Calculated properties

When the reaction Mo(NtBu)2(NMe2)2 → Mo(NtBu)(NMe2)2* + NtBu* (Mo(NtBu)2(NMe2)2 = bis(tert-butylimido)bis(dimethylamido)molybdenum) at a full inhibitor layer of ethanol (bound by EtOH → C2H5O* + ½ H2; 6.7 per nm²), less one molecule per cell, on clean tungsten (110) surface (slab cell with a surface area of 1.48 nm²) is calculated with optB88-vdW//r²SCAN+rVV10 (remark: not checked against measurements; from a constrained structure, not a true saddle; its electronic state is in doubt; the reference layer relaxed to a lower form), the energy of the transition state with respect to the separated reactants is 5.01 eV, the activation energy from the adsorbed state is 6.06 eV and the E_TS(inhibited) − E_TS(uninhibited), each at its best site is 9.51 eV. When F-adsorbed Al(110) (θ = 26.7 F/nm², initially adsorbate-free surface) (A = 0.90 nm² per surface cell) is calculated with r²SCAN+rVV10 (remark: a rebuilt layer, which a real surface needn't reach; this method missed its lab check on level shifts), the work function is 3.25 eV and the change in surface work function compared with the surface before modification is -0.93 eV. When Co solute in orthorhombic NiSi [No. 62] (rich limits from the elemental reference phases or the onset of spontaneous vacancy formation, neglecting secondary compound phases) is calculated with optB86b-vdW on r²SCAN geometries (remark: not checked against measurements), the equilibrium E_a for interstitial diffusion from the ground-state site, Ni-rich is 3.03 eV and the equilibrium E_a for interstitial diffusion from the ground-state site, Si-rich is 4.01 eV. We ran r2SCAN on an O atom (bonded to 3 In and 1 Ga at 1.93 to 2.30 Å) in amorphous mixed oxide of indium, gallium and zinc in the atomic proportions 4:1:1 (defect-free, melt-quenched sample 1) (remark: such values missed their lab check; a learned potential made the glass; the sign means little, as η is near 1) and found that its ¹⁷O quadrupolar coupling constant C_Q is -1.62 MHz and its η (EFG) is 1. When an O atom (bonded to 2 In and 1 Zn; 2.56 Å from the defect) at an O vacancy holding one H (charge -1; as H on metal; the missing O was bonded to 3 In and 1 Zn; nearest metals In at 1.7 Å, Zn at 2.0 Å, In at 2.5 Å, In at 2.7 Å and In at 2.8 Å) in low-density non-crystalline InGaZnO4 (mass density 5.53 g/cm³) is calculated with HSE06 on r²SCAN geometries (remark: such values missed their lab check; a learned potential made the glass; it may ionize in a larger cell; metals trap two of the electrons, and in HSE06 such forms are almost never as stable as charge +1), the ¹⁷O quadrupolar coupling constant C_Q is 4.44 MHz. We ran r²SCAN-D4//PBE0-D3(BJ) on the gas-phase reaction Ga(vinyl)3 → GaH(vinyl)2 + C2H2 (remark: not checked against measurements) and found that its ΔH‡ (298 K), one step is 208.0 kJ/mol. We ran harmonic transition-state theory on RPBE//rev-vdW-DF2 on dissociation of adsorbed Ru(CH3C(CH)C(CH2)CH3)(CO)3 into adsorbed Ru(CO)3 and adsorbed CH3C(CH)C(CH2)CH3 on Ru(0001) and found that its log10 of the forward rate constant in s⁻¹ at 200 °C is 13.0, its log10 of the forward rate constant in s⁻¹ at 300 °C is 13.1, its log10 of the forward rate constant in s⁻¹ at 400 °C is 13.1 and its log10 of the reverse rate coefficient in s⁻¹ per surface site at 300 °C, for unit coverages of the reacting species is 9.1. When TiO2 in the rutile structure with Ba on 1 of the Ti sites and H on 2 of the interstitial sites in 16 formula units (most stable configuration found, cell and ions fully relaxed, P1 symmetry, ideal rutile axes (a ≤ b)) is calculated with LDA (remark: the same calculation in PBEsol on the r2SCAN+rVV10 structure missed its lab check; the rutile cell is partly reconstructed; the rutile cell can't hold a distortion that may lower it), the clamped-ion permittivity ε_∞,a is 6.64, the high-frequency relative permittivity ε_∞ in the b direction is 6.74 and the ε^∞_cc is 7.66. We ran rev-vdW-DF2 on r²SCAN+rVV10 geometries on the reaction Si-F + HBr → Si-Br + HF of one molecule with one Si-F bond in fluorosilicate glass (SiOF) with 7% F (modelled as Si36F8O68) (at one 1.58 Å bond picked for a low product, with the attacked Si bonded to 1 F and 3 O, and the leaving F to 1 Si) (remark: barely checked against measurements; the glass is a bond-switching model; probably about 0.2 eV too low, to judge by coupled cluster on molecules) and found that its energy of the activated complex relative to the free gas and the bare glass is 1.34 eV and its transition-state energy above the molecule's lowest state beside the bond is 1.74 eV. We ran RPBE on r²SCAN+rVV10 geometries on Y (single atom) / free-standing pristine 1L GaS (remark: not checked against measurements; a trap on the path costs more to leave; assumes that the spin changes freely) and found that its energy barrier for passing through the monolayer from the landing site is 0.51 eV. We ran ωB97M-V/C-PCM//B3LYP-D4 on the silicon nitride wet-etch step in which aqueous H3O⁺ breaks the Si-N bond of the model cluster Si(NH2)F2-NH2 by acid hydrolysis (3 additional explicit water molecules, 1 M etchant, associative mechanism) (remark: this method missed its lab check; no saddle was found, so a constrained structure stands in for it; in ωB97M-V/SMD it lies below a neighboring minimum, so is no barrier from that side) and found that its first transition-state free energy referenced to the reactants at infinite separation (silicon–oxygen bond formation, 25 °C) is 22.2 kJ/mol. We ran ωB97X-D3(BJ) on gaseous V(NH2) (name: amidovanadium) and found that its V partial atomic charge (Hirshfeld) is 0.20 e, its Hirshfeld fragment charge of the amide (NH2) ligand is -0.20 e, its Hirshfeld spin density on V is 3.97 and its Hirshfeld spin density on the amido ligand is 0.03. When initially bare RuAl(110), after adsorbing 16.0 H per nm² (1.00 nm² cell) is calculated with r²SCAN+rVV10 (remark: from a provisional projection; r2SCAN+rVV10's magnetism here may be an artefact), the initial mean ICOHP of intact Ru–Al backbonds, surface Ru later bonded to 3 added H is -1.94 eV and the post-modification mean ICOHP of surviving back bonds to Al at surface Ru bonded to 3 added H is -1.66 eV. We ran LDA on wurtzite GaN with Be on 8.33% of the cation sites and Ge on 8.33% of the cation sites (stress-free, one quasi-random Ga40Be4Ge4N48 cell, single domain) (remark: the same calculation in r2SCAN+rVV10 missed its lab check) and found that its piezoelectric strain constant d33 is 2.4 pm/V, its piezoelectric strain constant d31 is -1.3 pm/V, its piezoelectric strain constant d15 is -2.9 pm/V and its effective piezoelectric coefficient d33,f of a clamped film along c is 1.78 pm/V. We ran scalar-relativistic r²SCAN on an isolated neutral Ti–Cu atom pair (lowest-lying electronic state obtained) and found that its HOMO energy at 1.1 Å is -3.88 eV, its HOMO energy at 1.2 Å is -3.74 eV, its HOMO energy at 1.3 Å is -3.57 eV, its HOMO energy at 1.4 Å is -3.38 eV, its HOMO energy at 1.5 Å is -3.20 eV and its HOMO energy at 1.6 Å is -3.03 eV. When Nb_i in Si (overall spin moment 2 μB when the defect charge is +1, 1 μB when it is 0) is calculated with HSE06 (remark: such values missed their lab check), the reorganisation energy λ for q = +1, starting at the q = 0 equilibrium geometry is 0.08 eV, the mean number of phonons emitted (Huang–Rhys factor) on relaxing in charge state +1 from the charge 0 geometry is 3.3, the 1D effective phonon energy ħΩ, charge +1, +1/0 CCD is 24 meV, the reorganisation energy λ for q = 0, starting at the q = +1 equilibrium geometry is 0.08 eV, the mean number of phonons emitted (Huang–Rhys factor) on relaxing in charge state 0 from the charge +1 geometry is 3.2 and the 1D effective phonon energy ħΩ, charge 0, +1/0 CCD is 25 meV. When a Br atom (bonded to Hf of the surface; accepting 2 H bonds from O) of reacted HBr (split into Br (on Hf) and H (on O)) on hydroxylated monoclinic HfO2(-111) surface (2.3 terminal OH/nm², 2.3 bridging OH/nm²) (areal coverage of 0.76 per square nanometer) is calculated with PBEsol ΔSCF on r²SCAN+rVV10 geometries (remark: its lab check passed, but had no case like this; other products may be lower), the Br 3d5/2 BE (vs. E_vac of the adsorbate-free surface, one-point calibration to experiment) is 73.80 eV. We ran rev-vdW-DF2 on the band of the Si-O stretch of OH bonded to Ru and Si (mixed with the motion of the slab's own bonds; bend of CH bonded to two C and Ru; one mode per cell) at the reacting site after the step O-H* + Ru(EtCp)(dmpd) → O-Ru(EtCp)* + Hdmpd (dmpd = 2,4-dimethylpentadienyl) on α-cristobalite SiO2(101) with 4.9 single silanols per nm² (1.6 nm² cell) (remark: not checked against measurements; the product may have lower forms) and found that its IR intensity per cell with the field normal to the surface is 39 km/mol. We ran r²SCAN-D4//ωB97X-D3(BJ) on the gas-phase reaction HN(CH3)2 + Si(CH3)(OSiH3)3 → CH4 + Si(OSiH3)3(N(CH3)2) (second reactant: a molecular model of a methyl; surface modeled: a low-k organosilicate) (remark: not checked against measurements) and found that its activation enthalpy ΔH‡ at 298 K for the singlet pathway from isolated reactants is 159.1 kJ/mol. We ran PBEsol on Ni3Sn [Pmmn] (with the a axis shorter than b) (remark: not checked against measurements) and found that its spin-summed Fermi surface area is 30.4 Å⁻², its average Fermi velocity is 4.17 ×10⁵ m/s and its N(E_F) is 0.587 states/(eV atom). When an In atom (neighbours O at 2.05, 2.09, 2.09 and 2.11 Å; nearest metal Zn at 3.14 Å; 2.36 Å from the defect) at an O vacancy (charge +2; the missing O was bonded to 2 In and 2 Zn; nearest metals Zn at 2.1 Å, In at 2.4 Å, In at 2.5 Å, Zn at 2.5 Å and In at 3.2 Å) in amorphous mixed oxide of indium, gallium and zinc in the atomic proportions 3:1:2 is calculated with r2SCAN (remark: such values missed their lab check, which had only other elements; a learned potential made the glass; the sign means little, as η is near 1), the ¹¹⁵In quadrupolar coupling constant C_Q is 167 MHz and the η (EFG) is 0.88. When gaseous IrCl(CO)3 (name: tricarbonylchloroiridium) is calculated with ωB97M-V without VV10//ωB97X-D3(BJ), the net dipole moment is 2.68 D. When an O atom (neighbours Ga at 1.80 Å (which has 4 O), Ga at 1.89 Å (4 O), Ga at 2.22 Å (4 O); 2.21 Å from the defect) at an O vacancy (charge +1; the missing O was bonded to 3 Ga; nearest metals Ga at 1.5 Å, Ga at 1.8 Å, Ga at 2.3 Å, Ga at 3.2 Å and Ga at 3.3 Å) in Ga2O3 with an amorphous structure is calculated with r2SCAN (remark: a learned potential made the glass; this form is never the stable one in HSE06), the s-projected atomic spin population (PAW sphere) is 0.006 electrons and the α minus β p-electron population in the atom's PAW sphere is 0.056 electrons. We ran HSE06 on P21/c Hf0.5Zr0.5O2 with 25% of the cations replaced by Ge (zero stress, one Hf12Zr12Ge8O64 special quasirandom structure (SQS)) (remark: not checked against measurements; the monoclinic phase is strongly distorted) and found that its computed bandgap energy (counting any defect levels) is 5.1 eV.